When the Mo(CH$_3$)F$_4$* + H* → MoF$_4$* + CH$_4$* step on the (110) surface of Mo is calculated with rev-vdW-DF2 (remark: this method missed its lab check; only an estimate, as no saddle converged), the activation barrier with respect to the separately adsorbed reactants is 1.18 eV.
We ran rev-vdW-DF2 on the reaction CCHCHCHC(C)CHC* + O* → CCHC(C)CHCHCC* + OH* on Ru(0001) (remark: this method missed its lab check) and found that its activation barrier with respect to the separately adsorbed reactants is 1.98 eV.